Computed values

Compound, System, Theory, Remark, Adsorption energy before reaction (negative if bound) [eV], Reaction energy (from the separated reactants to the separated products) [eV], "Reaction energy (from the separated reactants to the separated products, at the best site found) [eV]", "Reaction energy (from the separated reactants to the adsorbed products, before desorption) [eV]", Desorption energy of the gaseous product [eV]
"SiO2(101) (α-cristobalite, 4.9 single silanols/nm²)", "reaction O-WF3(OH)2* + H2O → O-WF2(OH)3* + HF (co-reactant's ligand exchange; following O-H* + WF6 → O-WF5* + HF and then O-WF5* + H2O → O-WF4(OH)* + HF and then O-WF4(OH)* + H2O → O-WF3(OH)2* + HF; the grafted W is bonded to one O of the surface), 1.63 nm² cell", HSE06-D3(BJ)//r2SCAN+rVV10, not checked against measurements, -0.82, 0.37, 0.30, -0.17, 0.55